DFT results

compound  space group  case  functional  result
Sn5C2Ge3  Cm  -  r2SCAN  mean density of states in a window of roughly ±0.2 eV centred on EF 0.067 states/eV per atom
CdCo3N  Pm-3m, #221  -  vdW-DF-cx  mean density of states in a window of roughly ±0.2 eV centred on EF 1.121 states/eV per atom; electron spin polarization in an energy window around EF -50.49 %; highest spin moment of any atom 1.007 μ_B
MnCr2Ta  F-43m, #216  +1.2% biaxial strain in the (111) plane  LDA  mean density of states in a window of roughly ±0.2 eV centred on EF 0.724 states/eV per atom; average band velocity magnitude at EF 2.300 10⁵ m/s
AlGa2BSb4  P3m1, #156  +1% biaxial strain in the (0001) plane  r2SCAN  mean density of states in a window of roughly ±0.2 eV centred on EF 0.035 states/eV per atom; strain energy per atom 2.180 meV per atom; mean biaxial stress (tension positive) 1.311 GPa
InBiAu  F-43m, #216  -  HSE06  mean density of states in a window of roughly ±0.2 eV centred on EF 0.537 states/eV per atom; average band velocity magnitude at EF 8.769 10⁵ m/s
SnSi3  P-3m1  on the lattice of GeSi3  PBEsol  mean density of states in a window of roughly ±0.2 eV centred on EF 0.142 states/eV per atom
Rh2AlSc  Fm-3m, #225  on the lattice of ScZrRh2  PBEsol  mean density of states in a window of roughly ±0.2 eV centred on EF 0.250 states/eV per atom; average band velocity magnitude at EF 3.962 10⁵ m/s
WPtRu  P4/nmm  on the lattice of WPtCu  HSE06  mean density of states in a window of roughly ±0.2 eV centred on EF 0.547 states/eV per atom
CuAg3  Pmm2, #25  -  r²SCAN+D4  mean density of states in a window of roughly ±0.2 eV centred on EF 0.288 states/eV per atom; average band velocity magnitude at EF 12.02 10⁵ m/s
SnNi  P63/mmc, #194  on the lattice of IrSn  SCAN  mean density of states in a window of roughly ±0.2 eV centred on EF 0.595 states/eV per atom; electron spin polarization in an energy window around EF -3.42 %; highest spin moment of any atom 0.111 μ_B
Pd  -  +1.2% uniaxial strain along [110]  vdW-DF3-opt1  mean density of states in a window of roughly ±0.2 eV centred on EF 2.252 states/eV per atom; average band velocity magnitude at EF 2.875 10⁵ m/s
CoIrZrMg  F-43m, #216  +3% biaxial strain in the (110) plane, other dimensions held  WC  mean density of states in a window of roughly ±0.2 eV centred on EF 0.401 states/eV per atom; average band velocity magnitude at EF 3.146 10⁵ m/s
ZnCu3  I4/mmm, #139  -  LDA  mean density of states in a window of roughly ±0.2 eV centred on EF 0.278 states/eV per atom; average band velocity magnitude at EF 11.59 10⁵ m/s
W2V5Ta  I4/mmm, #139  -  HISS  mean density of states in a window of roughly ±0.2 eV centred on EF 1.030 states/eV per atom
InRuSc2  P4/mmm, #123  -  PBEsol  mean density of states in a window of roughly ±0.2 eV centred on EF 0.359 states/eV per atom; average band velocity magnitude at EF 5.739 10⁵ m/s; ħω_p (directional average) 4.308 eV; bare in-plane plasma frequency ωp,ab 3.791 eV; intraband plasma frequency ωp (E ∥ c) 5.189 eV; direction-averaged ρλ 16.68 10⁻¹⁶ Ω m²
PtV  P4/mmm, #123  +4.5% biaxial strain in the (100) plane, other dimensions held  PBEsol  mean density of states in a window of roughly ±0.2 eV centred on EF 0.827 states/eV per atom; average band velocity magnitude at EF 4.057 10⁵ m/s; strain energy per atom 102.5 meV per atom; mean biaxial stress (tension positive) 23.83 GPa